Calculated properties

## rock-salt TiN (space group Fm-3m), +4.5% shear strain between [001] and [110]
MEAM (force field) results
energy relative to the unstrained cell: 11.07 meV/atom
shear stress: 8.262 GPa

## β-Ga₂O₃ (space group C2/m, monoclinic), +2% biaxial strain parallel to (100)
PBEsol results
energy relative to the unstrained cell: 5.822 meV/atom
mean in-plane stress, positive in tension: 4.497 GPa

## C₄SiSn₃ (space group P4̄3m, cubic), under biaxial strain of +2.4% in the (001) plane, other dimensions fixed
PBE results
energy relative to the unstrained cell: 16.51 meV/atom
mean in-plane stress, positive in tension: 7.101 GPa

## Hg₂STe (space group P3m1, trigonal), +1% biaxial strain parallel to (0001)
AM05 results
energy relative to the unstrained cell: 1.380 meV/atom
mean in-plane stress, positive in tension: 0.738 GPa

## AgAl₂Co (space group P4/mmm, tetragonal), +1% [001] uniaxial strain
MACE-MPA-0 (machine-learned potential) results
energy relative to the unstrained cell: 0.248 meV/atom
uniaxial stress, positive in tension: 0.568 GPa

## TaNb2VO10 (space group Pm), -2.25% biaxial strain in the (001) plane
PBEsol results
energy relative to the unstrained cell: 11.98 meV/atom
mean in-plane stress, positive in tension: -6.413 GPa

## MoO₉W₂ (space group Cmmm, orthorhombic), +0.8% biaxial strain parallel to (100)
PBE results
energy relative to the unstrained cell: 2.509 meV/atom
mean in-plane stress, positive in tension: 3.559 GPa

## As₅Ga₆P (space group P3m1, trigonal), +2.4% biaxial strain parallel to (101̄0)
PBEsol results
energy relative to the unstrained cell: 11.46 meV/atom
mean in-plane stress, positive in tension: 3.457 GPa